| crystal | method | nearest-neighbour Br_ads–Zr_surf distance [Å] | nearest-neighbour distance from adsorbate Si to surface Si [Å] | maximum Br–Si bond distance in the adsorbate [Å] |
|---|---|---|---|---|
| SiBr3 adsorbed on Si-terminated ZrSi2(021) (axes c < a < b) | rev-vdW-DF2 | 3.13 | 2.31 | 2.29 |